crystal  space group  case  theory  separation of the neighboring silicon atoms pulled apart most when sheared to 0% strain [Å]  separation of the neighboring silicon atoms pulled apart most when sheared to 1.4% strain [Å]  separation of the neighboring silicon atoms pulled apart most when sheared to 3.5% strain [Å]  separation of the neighboring silicon atoms pulled apart most when sheared to 7% strain [Å]  separation of the neighboring silicon atoms pulled apart most when sheared to 10.5% strain [Å]  separation of the neighboring silicon atoms pulled apart most when sheared to 14% strain [Å]
Si  P6₃/mmc, no. 194  hexagonal-diamond structure, in shear on (10-10) along [-12-10], other stresses relaxed  r²SCAN  2.351  2.356  2.365  2.378  2.390  2.399